DFT results

| crystal | space group | method | formation energy [eV/atom] |
|---|---|---|---|
| intermetallic YPd2Be3 | P6/mmm | DFT (PBEsol) | -0.52 |
| KHTeO3 | P21 | r2SCAN+rVV10 | -1.37 |
| K4BeSb2 | R-3m | r2SCAN+rVV10 | -0.48 |
| yttrium rhodium arsenide (YRh6As4) | P-6m2 | DFT (r2SCAN) | -0.75 |
| strontium titanium niobium oxide (Sr3TiNb4O15) | P4bm | DFT (r2SCAN) | -3.15 |
| Cs2LiIrI6 | Fm-3m | DFT (r2SCAN) | -1.01 |
| Ta4NiBe | P4/mcc | DFT (r2SCAN) | -0.21 |
| Tl2TeCl6 | R-3 | r2SCAN+rVV10 | -1.03 |